DFT results

Q: What does r2SCAN+rVV10 shifted to the HSE06 gap give for AgCuI2 [Pmn21]?
A: The refractive index n along [100] at λ = 589 nm is 2.33, the nb(589 nm) is 2.39 and the refractive index at 589 nm for light polarized along c is 2.36.

Q: What does r2SCAN+U shifted to the HSE06 gap give for F11 O1 V4 [#1]?
A: The RI at 589 nm (vibration direction 25° from a) is 1.71, the refractive index at 589 nm for light polarized at 26° to b is 1.74 and the refractive index at 7° from [001] at a wavelength of 589 nm is 2.07.

Task: estimate the r2SCAN+rVV10 shifted to the HSE06 gap result for NaCdPSe4 [I-4].
Answer: real part of the refractive index at 589 nm with the electric field perpendicular to c 2.41 and refractive index at 589 nm for light polarized along c 2.26

Task: estimate the r2SCAN shifted to the HSE06 gap result for Cl2 Cu1 F2 Rb2 [#71].
Answer: refractive index n along [100] at λ = 589 nm 1.70, nb(589 nm) 1.55 and refractive index at 589 nm for light polarized along c 1.68

Q: What does r2SCAN+U shifted to the HSE06 gap give for Mo6 O24 Zn7 [#2]?
A: The refractive index at 589 nm for light polarized at 31° to b is 2.06, the RI at 589 nm (vibration direction 36° from a) is 2.10 and the refractive index at 26° from [001] at a wavelength of 589 nm is 2.12.

Q: What does r2SCAN shifted to the HSE06 gap give for H6 Ir1 Mg1 Tl1 [#149]?
A: The real part of the refractive index at 589 nm with the electric field perpendicular to c is 2.26 and the refractive index at 589 nm for light polarized along c is 2.44.

Q: What does r2SCAN shifted to the HSE06 gap give for defect chalcopyrite ZnGa₂Se₄ [#82]?
A: The real part of the refractive index at 589 nm with the electric field perpendicular to c is 2.77 and the refractive index at 589 nm for light polarized along c is 2.78.

Q: What does r2SCAN+U shifted to the HSE06 gap give for Cr1 Cs1 F6 Sn1 [#8]?
A: The refractive index at 11° from [001] at a wavelength of 589 nm is 1.58, the nb(589 nm) is 1.61 and the RI at 589 nm (vibration direction 11° from a) is 1.63.